First-principles data

Q: What does DD-r2SCANH with spin-orbit coupling give for Cd2SnO4 (space group Pbam)?
A: The minimum direct energy gap less the fundamental gap with the dielectric-dependent hybrid DD-r²SCANH is 0.04 eV.

Q: What does r2SCAN meta-GGA give for orthorhombic Mo₂CoB₂ (space group Immm)?
A: The mass per unit volume is 8.93 g/cm³, the formation energy ΔE_cp relative to the most competing phases is -8 meV atom⁻¹, the cohesive energy per atom is 6.11 eV/atom and the D(E_F) is 0.52 per eV per atom.

Q: What does r2SCAN meta-GGA give for monoclinic Y₅Si₄ (space group P2₁/c)?
A: The mass per unit volume is 4.37 g/cm³, the formation energy ΔE_cp relative to the most competing phases is 11 meV atom⁻¹, the cohesive energy per atom is 5.20 eV/atom and the D(E_F) is 0.44 per eV per atom.
Experiment gives Y5Si4 (phase not stated) a density of 4.51 g/cm³ (X-ray).

Q: What does r2SCAN+rVV10 give for 1T-TaTe₂ (space group P3̄m1) (non-spin-polarized)?
A: The mass per unit volume is 8.83 g/cm³, the cohesive energy per atom is 4.84 eV/atom and the D(E_F) is 0.588 per eV per atom.
When TaTe2 (monoclinic, C2/m) is measured, the density is 9.4 g/cm³ (298 K).

Task: estimate the HSE06 hybrid DFT result for monoclinic Mg₃WO₆ (space group P2₁/c).
Answer: volume per atom 10.2 Å^3/atom

Q: What does r2SCAN meta-GGA give for tetragonal Zn₂SiS₄ (space group I4̄)?
A: The heat of formation is -0.86 eV/atom.

Task: estimate the r2SCAN meta-GGA result for Ti3RuO8 (space group Immm).
Answer: B_0 242 GPa

Task: estimate the HSE06 hybrid DFT result for triclinic Sn₇TaW₈O₃₂ (space group P1).
Answer: computed band gap 0.00 eV

Task: estimate the RPBE result for the orthorhombic La₂FeSn₄ (001) surface (space group Amm2).
Answer: DFT-RPBE adsorption energy E_ad of molecularly adsorbed N₂ -0.15 eV

Q: What does r2SCAN+U give for the triclinic Y₇ScCr₈Te₈O₄₈ (011̄2̄) surface (space group P1̄) (remark: may be polar)?
A: The surface energy per unit area is 1.33 J m⁻².

Q: What does r2SCAN meta-GGA give for cubic PbGe₇ (space group P4̄3m)?
A: The magnetic moment per atom is 0.00 μ_B/atom.

Q: What does r2SCAN meta-GGA give for triclinic Sr₇PbRh₈Te₈O₄₈ (space group P1)?
A: The heat of formation is -1.55 eV/atom.

Q: What does r2SCANh give for cubic Mg₁₆S₁₅Cl (space group I4̄3m)?
A: The volume per atom is 22.9 Å^3/atom.

Q: What does the study of a defect (r2SCAN, along one configuration coordinate) give for P on S's site in Ag2Ga2Se3S (space group C2)?
A: The defect emission linewidth (FWHM) at room temperature is 0.20 eV.

Task: estimate the r2SCAN+rVV10 result for monoclinic SmGaTe₂ (space group P2₁/m).
Answer: heat of formation -1.15 eV/atom

Task: estimate the r2SCAN+U result for rhombohedral Sr₂ScWO₆ (space group R3̄).
Answer: volume per atom 12.9 Å^3/atom

Q: What does r2SCAN meta-GGA give for monoclinic Fe₂Co₁₃ (space group C2/m)?
A: The mass per unit volume is 8.88 g/cm³, the formation energy ΔE_cp relative to the most competing phases is 53 meV atom⁻¹, the cohesive energy per atom is 4.72 eV/atom and the D(E_F) is 0.67 per eV per atom.

Task: estimate the r2SCANh result for ZrZn16Ge15As8P24 (space group P1).
Answer: heat of formation -0.29 eV/atom

Q: What does HSE06 hybrid DFT give for monoclinic Ba₂Bi₂O₅ (space group P2₁/c)?
A: The computed band gap is 2.93 eV.

Q: What does HSE06 hybrid DFT give for orthorhombic Y₂TiO₅ (space group Cmc2₁)?
A: The computed band gap is 5.09 eV.

Q: What does r2SCAN meta-GGA give for hexagonal Zr₆PtBi₂ (space group P6̄2m)?
A: The B_0 is 117 GPa.

Q: What does r2SCAN+D4 give for monoclinic TmBiTe₃ (space group P2₁/m)?
A: The G is 16 GPa and the elastic modulus (E) is 39 GPa.

Q: What does r2SCAN+U give for orthorhombic In₂V₂O₇ (space group Pnma)?
A: The G is 80 GPa and the elastic modulus (E) is 214 GPa.

Q: What does HSE06 hybrid DFT give for triclinic PtICl (space group P1̄)?
A: The computed band gap is 2.35 eV.

Q: What does r2SCAN meta-GGA give for the tetragonal Zn₄Te₃Se (102) surface (space group I4̄2m) (remark: on (102), C next to Zn, H to Te and Zn)?
A: The dissociative adsorption barrier of gas-phase CH₄ (r2SCAN) is 1.981 eV, the dissociation barrier of adsorbed CH₄ (r2SCAN) is 2.07 eV and the r²SCAN transition state energy for dissociative chemisorption of CH₄ is 1.98 eV.

Task: estimate the r2SCAN+rVV10 result for NaCl-type ZrP.
Answer: heat of formation -1.53 eV/atom

Q: What does HSE06 hybrid DFT give for rhombohedral YInSe₃ (space group R3m)?
A: The computed E_g (direct) is 1.35 eV, the computed E_g (with SOC) is 1.20 eV, the mass per unit volume is 4.90 g/cm³ and the formation energy ΔE_cp relative to the most competing phases is 27 meV atom⁻¹.

Q: What does r2SCAN meta-GGA give for cubic LiPd₆Ge (space group Fm3̄m)?
A: The computed band gap is 0.00 eV.

Task: estimate the HSE06 hybrid DFT result for Cu2BeSiS4 (space group I-4).
Answer: computed E_g (direct) 2.99 eV

Q: What does DFT (PBEsol) give for the tetragonal Nb₄CoSi (310) surface (space group P4/mcc) (non-spin-polarized)?
A: The work function Φ is 4.17 eV.

Q: What does r2SCAN meta-GGA give for tetragonal CrPt₂ (space group I4/mmm)?
A: The maximum local moment m_max is 2.82 Bohr magnetons, the J_s is 0.00 T, the magnitude of the spin polarization at the Fermi level is 0.00 % and the energy gain of the FM state over the most stable alternative spin configuration is -382 meV per magnetic atom.

Q: What does r2SCAN meta-GGA give for Cu15Ga4Ge (space group P4/mmm)?
A: The volume per atom is 12.2 Å^3/atom.